Q: What does CCSD(T)//ωB97X-D3(BJ) give for the gas-phase dissociative electron attachment e⁻ + Se(tBu)Cl → Se(tBu)⁻ + Cl (remark: not checked against measurements)?
A: The thermodynamic energy threshold E_thr at 0 K is 0.77 eV.

Task: estimate the PBE0-D3(BJ)//ωB97X-D3(BJ) result for the gas-phase ion-pair formation e⁻ + Ru(NMe2)2 → Ru(NMe2)⁺ + NMe2⁻ + e⁻ (remark: not checked against measurements; a ground state's spin is unsure).
Answer: thermodynamic energy threshold E_thr at 0 K 9.08 eV

Q: What does CCSD(T)//ωB97X-D3(BJ) give for the gas-phase dissociative electron attachment e⁻ + AlF2Br → AlFBr + F⁻ (remark: not checked against measurements)?
A: The thermodynamic energy threshold E_thr at 0 K is 3.31 eV.

Task: estimate the ωB97M-V//ωB97X-D3(BJ) result for the gas-phase ion-pair formation e⁻ + FeCl(CO)4 → Fe(CO)4⁺ + Cl⁻ + e⁻ (remark: not checked against measurements; a ground state's spin is unsure).
Answer: thermodynamic energy threshold E_thr at 0 K 6.61 eV